Computed values

According to HSE06, tetragonal UAsTe (space group I4/mmm) has a calculated band gap of 0.00 eV. Measurements on it find a band gap of 0 eV (UGeTe type, metallic, no gap).
At the r²SCAN+rVV10 level, Sn3SbSe2 (space group Pnma) shows a states at Fermi level with spin-orbit coupling of 0.34 per eV per atom.
At the r²SCAN+rVV10 level, orthorhombic BiSbO3 (space group Pnnm) shows a mean Bader charge (Bi) of 1.85 e, a mean Bader charge (Sb) of 1.92 e and a mean Bader charge (O) of -1.26 e.
According to r²SCAN shifted to the HSE06 gap, monoclinic Sr7NbSi2N9 (space group P2_1/m) has a refractive index at 589 nm (at 28° from c) of 2.32, a refractive index at 589 nm (at 28° from a) of 2.40 and a refractive index at 589 nm (along b) of 2.45.
At the r2SCAN level, monoclinic Zr4AuZn5 (space group C2/m) shows a volume of 17.9 Å³/atom.
According to HSE06, tetragonal LaCuCl4 (space group I4_1/amd) has a calculated band gap of 4.22 eV.
At the r²SCAN+U level, triclinic ordered Na1.5Li1.5TiF6 (space group P-1) shows a nearest neighbours (Li–F) of 1.83 Å, a nearest neighbours (Ti–F) of 1.94 Å and a nearest neighbours (Na–F) of 2.35 Å.
According to r2SCAN, tetragonal ScNiBN (space group P4/nmm) has an elastic constant (C11) of 313 GPa, an elastic constant (C12) of 165 GPa, an elastic constant (C13) of 130 GPa, an elastic constant (C33) of 447 GPa, an elastic constant (C44) of 110 GPa and an elastic constant (C66) of 163 GPa.
At the r2SCAN level, rhombohedral SrW6S8 (space group R-3) shows a plasma frequency of 1.32 eV, a rms Fermi velocity of 1.49 ×10⁵ m/s, a resistivity times mean free path of 48.0 ×10⁻¹⁶ Ω m², a lowest plasma frequency of 1.29 eV, a highest plasma frequency of 1.38 eV and a resistivity times mean free path along best axis of 43.9 ×10⁻¹⁶ Ω m².
According to r²SCAN+rVV10, monoclinic C11H9N3O2S (space group P2_1) has an elastic constant (C46) of 2.3 GPa.
At the HSE06 level, PbPuV2O8 (space group C2/m) shows a calculated least direct gap of 2.84 eV.
At the r2SCAN level, orthorhombic Ca2NbO3N (space group Cmc2_1) shows an electron density of states mass of 2.1 m_e, an effective density of conduction states at 300 K of 7.4e+19 per cm³, a distance to the next conduction band of 0.04 eV, a hole mass of 5.5 m_e, a hole density of states mass of 7.8 m_e and an effective density of valence states at 300 K of 5.5e+20 per cm³.